| formula | symmetry | system | functional | result |
|---|---|---|---|---|
| Na2NI | P-6m2 | - | r²SCAN+D4 | density of states N(E) averaged over approximately EF ± 0.2 eV 0.330 states/eV per atom |
| AlB2-type niobium diboride | - | - | optB86b-vdW | density of states N(E) averaged over approximately EF ± 0.2 eV 0.354 states/eV per atom; mean carrier speed at the Fermi energy 8.009 10⁵ m/s |
| TiReS4 | - | two-dimensional structure | GGA-PBE | density of states N(E) averaged over approximately EF ± 0.2 eV 0.302 states/eV per atom |
| TaSe2 | P63/mmc | - | DFT-LDA | density of states N(E) averaged over approximately EF ± 0.2 eV 0.830 states/eV per atom |